First-principles data

PET-OMat-S (machine-learned potential) predicts that HfCoFeSi2 (I-4m2, no. 119) has an elastic stiffness coefficient c44 of 104.5 GPa, a polycrystalline Poisson's ratio ν (Hill average) of 0.275, a polycrystalline longitudinal sound velocity of 6.118 km/s, an aggregate shear-wave velocity VS of 3.408 km/s and a ΘD (elastic) of 474.8 K.